DFT results

harmonic transition-state theory on RPBE//rev-vdW-DF2 predicts that the reaction NH3* → NH2* + H* on Ru(10-15) precovered with 2.2 tmm per nm² (1.35 nm² cell, tmm: trimethylenemethane) (remark: the layer has a lower arrangement that the search missed; counts from the reactant's rearranged layer; the top may be too high, as its layer is in a higher form than the reactant's; the search may have missed a lower arrangement of the layer; any barrier to entering the layer is left out) has a log10 of the reactive sticking probability at 300 °C, assuming no blocking by the layer of -3.4.
harmonic transition-state theory on optB88-vdW//rev-vdW-DF2 gives the reaction Rh(hfac)(CO)2* → Rh(hfac)(CO)* + CO* on Rh(111) precovered with 23.5 B per nm² (1.57 nm² cell, hfac: hexafluoroacetylacetonate) (remark: the same calculation in rev-vdW-DF2 missed its lab check on clean surfaces' barriers; the layer has a lower arrangement that the search missed; the barrier may be too high, as the path starts above the reactants' lowest state; the surface itself rearranges; the search may have missed a lower arrangement of the layer; may be too fast, as any rise to the separated fragments isn't counted) a log10 of the reactive sticking coefficient at 300 °C of 0.0.
harmonic transition-state theory on rev-vdW-DF2 predicts that H elimination from AlH3(N(CH3)3)* on Mo(110) precovered by 5.3 I/nm², yielding AlH2(N(CH3)3)* + H* (slab area 1.12 × 10⁻¹⁴ cm² per cell) (remark: this method missed its lab check on clean surfaces' barriers; may be too fast, as any rise to the separated fragments isn't counted) has a log10 of the reactive sticking probability at 300 °C, assuming no blocking by the layer of 0.0.
harmonic transition-state theory on r²SCAN+rVV10//rev-vdW-DF2 predicts that *Zn(C2H5)2 → *Zn(C2H5) + *C2H5 on Ir(111) (C2H5 precoverage 4.8 nm⁻²) (slab area 1.03 × 10⁻¹⁴ cm² per cell) (remark: the same calculation in rev-vdW-DF2 missed its lab check on clean surfaces' barriers; may be too fast, as any rise to the separated fragments isn't counted) has a log10 of the reactive sticking probability at 300 °C, assuming no blocking by the layer of 0.0.